Computed values

compound  space group  theory  bulk modulus B [GPa]
CoNiInSb  Pmma  DFT-PBEsol  126